DFT results

Calculations on Pd substituting for Ge in zinc-blende Ge0.5Si0.5 in F-43m with r²SCAN with HSE06 band edges yield a ZPL (h⁺ capture at q = -1) of 0.70 eV. Calculations on an As interstitial defect in trigonal tellurium with r²SCAN+rVV10 with HSE06 band edges (remark: an unsure finite-size correction; a lower state may be missing; this method missed its lab check on levels) yield a zero-phonon line (ZPL) for electron capture at q = +3 of 0.35 eV, a Franck-Condon shift d_FC for capture of an electron by a center of charge +3 of 0.13 eV, a mean phonon energy of the q → q − 1 electron-capture transition with q = +3 of 9 meV, a Huang–Rhys factor S (lower bound, electron capture, q = +3) of 13.2, a classical barrier for nonradiative electron capture in the +3 charge state of 0.10 eV and a full width at half maximum of the emission band at 300 K for electron capture at charge +3 of 0.19 eV. With DD-RSH-CAM, we obtain for Fe substituting for Sc in ordered Sc0.125Al0.875N in Cm (ordered alloy) (remark: this method missed its lab check on levels) a ZPL (h⁺ capture at q = -1) of 4.39 eV, a Franck–Condon shift for hole capture at charge -1 of 0.79 eV, an average phonon energy for hole capture in charge state -1 of 88 meV, a lower bound on the electron–phonon coupling strength (Huang–Rhys S) for hole capture at defect charge -1 of 9.1, a classical nonradiative hole-trapping barrier (defect charge -1 before capture) of 4.08 eV and a vertical emission energy for radiative hole capture by the -1 state of 3.60 eV. Calculations on In substituting for Hf in hafnon (hafnium orthosilicate) with DD-RSH-CAM (remark: a lower state may be missing; a charge may not be stable; this method missed its lab check on levels) yield a zero-phonon line (ZPL) for electron capture at q = 0 of 7.22 eV, a Franck-Condon shift d_FC for capture of an electron by a center of charge 0 of 1.57 eV, a mean phonon energy of the q → q − 1 electron-capture transition with q = 0 of 73 meV, a Huang–Rhys factor S (lower bound, electron capture, q = 0) of 21.4, a classical barrier for nonradiative electron capture in the 0 charge state of 5.09 eV and a PL band maximum ħω_max for radiative capture of a CBM electron in charge state 0 of 5.65 eV. Calculations on Co substituting for B in zinc-blende boron monophosphide in F-43m with DD-RSH-CAM (remark: this method missed its lab check on levels) yield a zero-phonon line (ZPL) for electron capture at q = 0 of 1.04 eV, a Franck-Condon shift d_FC for capture of an electron by a center of charge 0 of 0.13 eV, a mean phonon energy of the q → q − 1 electron-capture transition with q = 0 of 82 meV, a Huang–Rhys factor S (lower bound, electron capture, q = 0) of 1.6, a classical barrier for nonradiative electron capture in the 0 charge state of 1.61 eV and a PL band maximum ħω_max for radiative capture of a CBM electron in charge state 0 of 0.91 eV. With r²SCAN with HSE06 band edges, we obtain for As on O's site in monoclinic HfO2 in P21/c (on the 4e site with 3 Hf + 1 O neighbours at a mean 2.19 Å) (remark: this method missed its lab check on levels) a ZPL (h⁺ capture at q = -1) of 3.44 eV, a Franck–Condon shift for hole capture at charge -1 of 0.99 eV, an average phonon energy for hole capture in charge state -1 of 54 meV, a lower bound on the electron–phonon coupling strength (Huang–Rhys S) for hole capture at defect charge -1 of 18.4, a classical nonradiative hole-trapping barrier (defect charge -1 before capture) of 1.51 eV and a FWHM at 300 K of the luminescence from hole capture by a centre of charge -1 of 0.62 eV. Calculations on Cl substituting for O in polar orthorhombic zirconium oxide (Wyckoff 4a site, coordinated by 3 Zr and 1 O, mean neighbour distance 2.23 Å) with r²SCAN with HSE06 band edges + a polaron self-interaction correction (remark: a charge may not be stable; this method missed its lab check on levels) yield a ZPL (h⁺ capture at q = 0) of 4.75 eV, a Franck–Condon shift for hole capture at charge 0 of 0.69 eV, an average phonon energy for hole capture in charge state 0 of 69 meV, a lower bound on the electron–phonon coupling strength (Huang–Rhys S) for hole capture at defect charge 0 of 10.0, a classical nonradiative hole-trapping barrier (defect charge 0 before capture) of 5.98 eV and a FWHM at 300 K of the luminescence from hole capture by a centre of charge 0 of 0.55 eV. Calculations on Ce substituting for Ga in beta-gallia (4i site, CN = 6 (O), mean d = 2.00 Å) with HSE06 (remark: not checked against measurements) yield a ZPL (h⁺ capture at q = 0) of 3.26 eV, a Franck–Condon shift for hole capture at charge 0 of 1.09 eV, an average phonon energy for hole capture in charge state 0 of 73 meV, a lower bound on the electron–phonon coupling strength (Huang–Rhys S) for hole capture at defect charge 0 of 15.1, a classical nonradiative hole-trapping barrier (defect charge 0 before capture) of 1.08 eV and a vertical emission energy for radiative hole capture by the 0 state of 2.17 eV. With r²SCAN+rVV10 with HSE06 band edges, we obtain for Zn substituting for Mo in 2H-molybdenum(IV) selenide a ZPL (h⁺ capture at q = -2) of 1.05 eV, a Franck–Condon shift for hole capture at charge -2 of 0.07 eV and a FWHM at 300 K of the luminescence from hole capture by a centre of charge -2 of 0.14 eV. Calculations on N substituting for Se in orthorhombic germanium monoselenide with HSE06 (remark: not converged with the cell's size; a charge may not be stable; not checked against measurements) yield a zero-phonon line (ZPL) for electron capture at q = 0 of 1.20 eV, a Franck-Condon shift d_FC for capture of an electron by a center of charge 0 of 0.38 eV, a mean phonon energy of the q → q − 1 electron-capture transition with q = 0 of 34 meV, a Huang–Rhys factor S (lower bound, electron capture, q = 0) of 11.0, a classical barrier for nonradiative electron capture in the 0 charge state of 0.45 eV and a PL band maximum ħω_max for radiative capture of a CBM electron in charge state 0 of 0.82 eV. Calculations on a Co interstitial defect in GeAsSe in Pnna with HSE06 (remark: a lower state may be missing; this method missed its lab check on levels) yield a zero-phonon line (ZPL) for electron capture at q = +2 of 1.45 eV, a Franck-Condon shift d_FC for capture of an electron by a center of charge +2 of 0.07 eV, a PL band maximum ħω_max for radiative capture of a CBM electron in charge state +2 of 1.37 eV and a full width at half maximum of the emission band at 300 K for electron capture at charge +2 of 0.14 eV. With DD-RSH-CAM, we obtain for Co substituting for Al in ordered Ga0.125Al0.875N in Cm (alloy with ordered site occupancy, 2a crystallographic site with 4 adjacent nitrogen atoms, 1.90 Å away on average) (remark: this method missed its lab check on levels) a zero-phonon line (ZPL) for electron capture at q = 0 of 3.59 eV, a Franck-Condon shift d_FC for capture of an electron by a center of charge 0 of 0.75 eV, a mean phonon energy of the q → q − 1 electron-capture transition with q = 0 of 89 meV, a Huang–Rhys factor S (lower bound, electron capture, q = 0) of 8.4, a classical barrier for nonradiative electron capture in the 0 charge state of 2.71 eV and a PL band maximum ħω_max for radiative capture of a CBM electron in charge state 0 of 2.85 eV.